{"formula": "Pt3Sn(111)/titanium dioxide (110) (rutile type) stack", "xc": "r2SCAN+rVV10", "remark": "this method failed a lab check: a work of adhesion's change between two substrates", "separation work [J/m²]": 0.66, "W_adh (upper limit 2 × metal surface energy) [J/m²]": 0.66, "equilibrium wetting angle θeq [deg]": 128}
{"formula": "AuTiZr2O", "sg": "P4/mmm, no. 123", "xc": "r2SCAN", "principal EFG component Vzz at the Au site [×10²¹ V/m²]": -7.94, "EFG asymmetry (Au)": 0.13, "absolute value of the nuclear quadrupole coupling constant of gold [MHz]": 105, "Au NQR frequency ν_NQR (highest line) [MHz]": 52.6}
{"formula": "Ir3La2Ge", "sg": "R-3m, no. 166", "case": "193Ir nuclear gamma resonance (NGR) spectrum", "xc": "r2SCAN", "ΔEQ(Ir) [mm/s]": 3.14, "principal EFG component Vzz at the Ir site [×10²¹ V/m²]": 18.9, "EFG asymmetry (Ir)": 0.71}
{"formula": "AuCoFe2N", "sg": "P4/mmm, no. 123", "xc": "r2SCAN+SOC", "Fe orbital moment for magnetization along the c axis [Bohr magnetons]": 0.073, "Au orbital moment for magnetization along the c axis [Bohr magnetons]": 0.056, "iron orbital moment m_orb for S ∥ a [Bohr magnetons]": 0.056}
{"formula": "Bi4GeTe7", "sg": "P-3m1, no. 164", "xc": "r2SCAN+SOC", "remark": "The undoped crystal's own electrons and holes change the coefficient by 10 μV/K or more up to 10¹⁹ per cm³ at 300 K, up to 10²⁰ at 600 K and up to 10²⁰ at 900 K, and the second set's often at heavier doping and lower temperature too. Those values hang on the gap, and on giving electrons and holes the same relaxation time. r2SCAN can close a real gap. HSE06 gives these bands a gap of 0.01 eV", "ratio of c-axis electrical conductivity to relaxation time at room temperature without doping [×10¹⁸ per Ω m s]": 0.070, "ratio of c-axis electrical conductivity to relaxation time at 600 K without doping [×10¹⁸ per Ω m s]": 0.55}
{"formula": "P42/mnm MoO2(100) on Fd-3m Bi2Ru2O7(111)", "xc": "r2SCAN+rVV10", "remark": "the work of separation and contact potential missed their lab checks", "contact potential Vc [eV]": 0.95}
{"formula": "K2AmO3", "sg": "C2/m", "xc": "r2SCAN", "nearest-neighbour bond length d(Am–O) [angstrom]": 2.23, "nearest-neighbour bond length d(K–O) [angstrom]": 2.60}
{"formula": "Zn2TeSe", "sg": "P3m1", "xc": "r2SCAN+rVV10", "rms vibrational amplitude of zinc along a single axis at T = 0 K [angstrom]": 0.049, "rms vibrational amplitude of tellurium along a single axis at T = 0 K [angstrom]": 0.039, "rms vibrational amplitude of selenium along a single axis at T = 0 K [angstrom]": 0.043}
{"formula": "Sn4Pt3IrSr2", "sg": "P-4m2, no. 115", "xc": "r2SCAN", "principal EFG component Vzz at the Ir site [×10²¹ V/m²]": -6.50, "EFG asymmetry (Ir)": 0.00}
{"formula": "Amm2 BaTiO3(100) on P63/mmc CuAlO2(10-10)", "xc": "r2SCAN+rVV10 with HSE06 band edges", "hole barrier from BaTiO3 into CuAlO2 [eV]": -1.69, "electron barrier from CuAlO2 into BaTiO3 [eV]": -1.67}
{"formula": "ZnGa3ON3", "sg": "P1", "case": "F on O's site, site 1a at 0.48 0.48 0.7", "xc": "r2SCAN with HSE06 band edges", "(1+/0) donor level above the valence band [eV]": 2.58}
{"formula": "IrRuMnTi", "sg": "F-43m, no. 216", "xc": "r2SCAN+SOC", "Ru orbital moment for magnetization along [110] [Bohr magnetons]": 0.001, "Ir orbital moment for magnetization along [110] [Bohr magnetons]": 0.018}
{"formula": "InAuPt14", "sg": "Amm2, no. 38", "xc": "r2SCAN", "principal EFG component Vzz at the Au site [×10²¹ V/m²]": 13.5, "EFG asymmetry (Au)": 0.64, "absolute value of the nuclear quadrupole coupling constant of gold [MHz]": 179, "Au NQR frequency ν_NQR (highest line) [MHz]": 95.3}
{"formula": "InTmPbBr6", "sg": "P-31c, no. 163", "xc": "r2SCAN+rVV10", "remark": "4f levels left out", "calculated SOC-corrected band gap [eV]": 2.64, "calculated smallest direct gap including spin–orbit coupling (SOC) [eV]": 2.66}
{"formula": "rhombohedral lanthanum aluminate", "sg": "R-3c, no. 167", "case": "complex of a N-on-O substitution and a N-on-O substitution", "xc": "PBE0", "remark": "the host may rearrange around N_O(+2)", "pair binding energy (energy released on pairing) for N_O²⁺ + N_O²⁺ → (N_O-N_O)⁴⁺ [eV]": 3.39, "pair binding energy (energy released on pairing) for N_O⁰ + N_O²⁺ → (N_O-N_O)²⁺ [eV]": 3.20}
{"formula": "CaGeB2O6", "sg": "R-3, no. 148", "case": "Sb-on-Ge substitution, at the chemical potential limit most favorable to the defect", "xc": "r2SCAN with HSE06 band edges", "E_form at the VBM (q = +1) [eV]": -2.97, "E_form at the VBM (q = 0) [eV]": 1.75, "E_form at the VBM (q = -1) [eV]": 5.86}
{"formula": "witherite (barium carbonate)", "case": "Na-on-Ba substitution, at the chemical potential limit most favorable to the defect", "xc": "r2SCAN with HSE06 band edges", "remark": "further charges may be stable", "E_form at the VBM (q = 0) [eV]": 1.10}
{"formula": "gallium nitride (0001)/erbium interface", "xc": "r2SCAN", "interfacial energy γ [J/m²]": -3.37}
{"formula": "K3OsO4(OH)2", "sg": "P21/m", "xc": "r2SCAN", "principal EFG component Vzz at the Os site [×10²¹ V/m²]": -12.3, "EFG asymmetry (Os)": 0.64, "absolute value of the nuclear quadrupole coupling constant of osmium [MHz]": 256, "Os NQR frequency ν_NQR (highest line) [MHz]": 136}
{"formula": "AlSnSbO6", "sg": "P-31c", "case": "Mn on Sn's site, in the growth that favours it most", "xc": "r2SCAN with HSE06 band edges", "remark": "further charges may be stable", "E_form at the VBM (q = +1) [eV]": 0.63, "E_form at the VBM (q = 0) [eV]": 1.52}
{"formula": "AuMg4Ba", "sg": "Pmma, no. 51", "case": "197Au nuclear gamma resonance (NGR) spectrum", "xc": "r2SCAN", "ΔEQ(Au) [mm/s]": 0.81, "principal EFG component Vzz at the Au site [×10²¹ V/m²]": 7.39, "EFG asymmetry (Au)": 0.42}
{"formula": "titanium nitride (001)/B-terminated aluminium diboride-type aluminum diboride (0001) stack", "xc": "r2SCAN+rVV10", "remark": "this method failed its lab check", "equilibrium wetting angle θeq [deg]": 60}
{"formula": "HfZrO4", "sg": "P21", "case": "Zr vacancy", "xc": "r2SCAN with HSE06 band edges", "(1+/0) donor level above the valence band [eV]": 1.06, "(1+/0) donor level below the conduction band [eV]": 4.65, "(0/1-) acceptor level above the valence band [eV]": 1.36, "(0/1-) acceptor level below the conduction band [eV]": 4.34, "(1-/2-) double acceptor level above the valence band [eV]": 1.71, "(1-/2-) double acceptor level below the conduction band [eV]": 4.00}
{"formula": "Ga2Au4TiSc", "sg": "P4/mmm, no. 123", "case": "197Au nuclear gamma resonance (NGR) spectrum", "xc": "r2SCAN", "ΔEQ(Au) [mm/s]": 0.13, "principal EFG component Vzz at the Au site [×10²¹ V/m²]": 1.06, "EFG asymmetry (Au)": 0.99}
{"formula": "Ge(TeO3)2", "sg": "P21/c", "case": "Al on Ge's site, in the growth that favours it most", "xc": "r2SCAN with HSE06 band edges", "E_form (EF at midgap) [eV]": 0.33}
{"formula": "WMnBiO6", "sg": "Cc, no. 9", "xc": "r2SCAN+U", "rms vibrational amplitude of bismuth along a single axis at T = 298 K [angstrom]": 0.088, "rms vibrational amplitude of manganese along a single axis at T = 298 K [angstrom]": 0.076, "rms vibrational amplitude of tungsten along a single axis at T = 298 K [angstrom]": 0.070, "rms vibrational amplitude of oxygen along a single axis at T = 298 K [angstrom]": 0.091}
{"formula": "SnMgCu2Te4", "sg": "I-42m, no. 121", "case": "F-on-Te substitution", "xc": "HSE06", "remark": "further charges may be stable", "(1+/1-) transition level above the valence band [eV]": 0.38, "(1+/1-) transition level below the conduction band [eV]": 0.55}
{"formula": "Pd6Ni5Fe", "sg": "P2/m, no. 10", "xc": "r2SCAN+SOC", "orbital moment of Fe with magnetisation in the [1 0 −0.06] direction [Bohr magnetons]": 0.056, "m_orb(Fe) for M ∥ b [Bohr magnetons]": 0.058}
{"formula": "AlYBa", "sg": "Cmcm, no. 63", "xc": "r2SCAN+rVV10", "principal EFG component Vzz at the Ba site [×10²¹ V/m²]": -10.2, "EFG asymmetry (Ba)": 0.50, "absolute value of the nuclear quadrupole coupling constant of barium [MHz]": 58.4, "Ba NQR frequency ν_NQR (highest line) [MHz]": 30.4, "principal EFG component Vzz at the Y site [×10²¹ V/m²]": 5.73, "EFG asymmetry (Y)": 0.30}
{"formula": "PtCoW2", "sg": "I4/mmm, no. 139", "xc": "r2SCAN+SOC", "magnetic anisotropy constant K [MJ/m³]": -12.0, "magnetic anisotropy energy (MAE) [meV per magnetic atom]": -4.3}
{"formula": "SnAu2Mg3", "sg": "P4/mmm, no. 123", "case": "197Au nuclear gamma resonance (NGR) spectrum", "xc": "r2SCAN", "ΔEQ(Au) [mm/s]": 0.28, "principal EFG component Vzz at the Au site [×10²¹ V/m²]": 2.59, "EFG asymmetry (Au)": 0.00}
{"formula": "MgAg2Cl6", "sg": "P21/c, no. 14", "xc": "r2SCAN+rVV10 shifted to the HSE06 gap", "RI at 589 nm": 1.77}